{"compound": "Cd₂MgO₄Zn", "space_group": "C2/m", "system": "neutral missing O atom (next to 3 Cd, 1 Mg and 2 Zn), 32 atoms per supercell", "method": "HSE06", "mean outward shift of the defect site's first shell of neighbours [Å]": -0.033, "largest shift of a host atom [Å]": 0.354}